Calculated properties

1. 3C-SiC (F-43m), N on C's site next to a vacancy of C, 3C polytype, charge 0, Cs symmetry: PBEsol at r2SCAN's lattice mean distance from N to 3 Si neighbours (for the defect's N) 1.809 Å